HSE06 gives HCdOF [Pmn2_1] a unit cell dimension a of 3.481 Å, a b-axis lattice constant of 5.547 Å, a c-axis length of 4.860 Å, a density of 5.253 g/cm^3 and a mean NN distance of 1.491 Å.
M11-L gives NbS [I41md] a theoretical band gap of 0.0 eV.
GW (G₀W₀@HSE06) gives C3H5AuClN [P2_1/m] a theoretical band gap of 6.0 eV.
PET-OMat-S (machine-learned potential) predicts that Rh4NiCu [P3m1] (-0.8% uniaxial strain along [0001]) has a strain energy of 0.712 meV atom⁻¹ and a σ_uniaxial (tensile > 0) of -2.148 GPa.
PET-OMat-S (machine-learned potential) gives W5Mo [C2/m] (+2.4% biaxial strain in the (100) plane) a strain energy of 28.89 meV atom⁻¹ and a mean in-plane stress (negative in compression) of 11.57 GPa.
r2SCAN+SOC gives Hf3TaBi2As2 [P3m1] a D(E) averaged from about 0.2 eV below to about 0.2 eV above E_F of 0.360 states/eV per atom.
HSE06 gives Y3ScO6 [R3] (+1.6% uniaxial strain along [0001]) a theoretical band gap of 6.4 eV.
PET-OMat-S (machine-learned potential) gives Co5Al [P4/mmm] a min. optical phonon freq. at Γ (imag. as negative) of 129.6 1/cm.
r2SCAN gives Pb2Y2ZnW2O12 [R-3] a CBM effective mass of 1.85 m₀.
HSE12s gives CrZn12 [Im-3] (remark: not the ground state) a magnetic moment of 0.3 Bohr magnetons per atom.
BEEF-vdW gives Sr2OPo [P4/nmm] an atomic volume of 30 Å³ per atom.
r2SCAN predicts that Ag12Ga3Au [Fmm2] has a formation energy per atom of 0.0 eV per atom.
MS-B86bl predicts that RbIn2TiCl6 [R3] (+1.5% biaxial strain in the (0001) plane) has a D(E) averaged from about 0.2 eV below to about 0.2 eV above E_F of 0.498 states/eV per atom, a spin polarization near E_F of 100 % and a largest local magnetic moment (spin contribution) of 0.925 μ_B.
r2SCAN gives Co2TaSi2 [I4/mmm] (+2.4% biaxial strain in the (100) plane) an atomic volume of 13 Å³ per atom.
MGGAC predicts that V3Re5 [P4/mmm] has a D(E) averaged from about 0.2 eV below to about 0.2 eV above E_F of 0.688 states/eV per atom.
OFR2 predicts that Mo2WRu4Co [C2/m] (at 2.5 GPa) has a D(E) averaged from about 0.2 eV below to about 0.2 eV above E_F of 0.867 states/eV per atom.
r2SCAN gives Ba3SSe2 [P-3m1] (-1% biaxial strain in the (11-20) plane) an atomic volume of 35 Å³ per atom.
PBEsol gives Zr2Sn [P6_3/mmc] an atomic volume of 21 Å³ per atom.
PET-MAD-S 1.6 (machine-learned potential) gives Mg3BN3 [P4/mmm] a formation energy per atom of -1.0 eV per atom.
SevenNet-0+D3(BJ) (machine-learned potential) predicts that LaSc3O6 [Imm2] (+1% biaxial strain in the (010) plane) has a strain energy of 2.488 meV atom⁻¹ and a mean in-plane stress (negative in compression) of 3.165 GPa.
PBEsol predicts that CsKNaSb [P-3m1] has a hole eff. mass (directional harmonic avg.) of 0.792 m₀, a Hill shear modulus of 8.78 GPa, a VRH-averaged elastic modulus E of 21.59 GPa, an elastic constant C11 of 28.95 GPa and an elastic constant C12 of 8.65 GPa.
MACE-MPA-0+D3(BJ) (machine-learned potential) predicts that CsNaO8BrCl [R3m] has a K_0 of 12 GPa.
OFR2 predicts that FeNi2Au [R-3m] has a D(E) averaged from about 0.2 eV below to about 0.2 eV above E_F of 0.957 states/eV per atom, a ⟨v_F⟩ of 3.399 10⁵ m/s, a spin polarization near E_F of -67.51 % and a largest local magnetic moment (spin contribution) of 2.909 μ_B.
PBEsol gives SrCaBi6 [Cmmm] (Cmmm order) an atomic volume of 30 Å³ per atom.
HSE06 predicts that CsLaTi2O6 [P4/mmm] has a theoretical minimum vertical band gap of 3.037 eV.
PBEsol gives Hf4NbN4 [I4/m] a D(E) averaged from about 0.2 eV below to about 0.2 eV above E_F of 0.327 states/eV per atom, a Hill shear modulus of 150.8 GPa, a VRH-averaged elastic modulus E of 378.0 GPa, an elastic constant C11 of 489.5 GPa, an elastic constant C12 of 177.8 GPa and an elastic constant C13 of 111.6 GPa.
PBEsol gives Na2NiCl5 [I4mm] (remark: doubtful: it relaxed to a cell whose proportions differ from the given one's by over 8%; without LO-TO splitting) a highest optical phonon frequency at Γ of 373 1/cm.
SG4 gives MgHg4Se2Te3 [I-4m2] an elastic constant C11 of 66.35 GPa, an elastic constant C12 of 26.38 GPa, an elastic constant C13 of 38.10 GPa, an elastic constant C33 of 51.70 GPa, a Poisson's ratio (Voigt–Reuss–Hill average) of 0.370 and a polycrystalline P-wave velocity of 2.900 km s⁻¹.
LDA gives MoCo2Al3 [P4/mmm] an atomic volume of 12 Å³ per atom.
rVV10 gives Ir2CoPt [P4mm] (spins 90° spiral) a D(E) averaged from about 0.4 eV below to about 0.4 eV above E_F of 1.380 states/eV per atom and a largest local magnetic moment (spin contribution) of 1.385 μ_B.
rVV10 gives Ni2MoTe6 [C2/m] (remark: not the ground state; doubtful: the cells may differ in a second way, such as a distortion that only some of them made, so their differences needn't come from the stated change) a formation energy per atom of -0.1 eV per atom.
MACE-MPA-0 (machine-learned potential) gives MgIrZn2O6 [R3] a formation energy per atom of -1.5 eV per atom.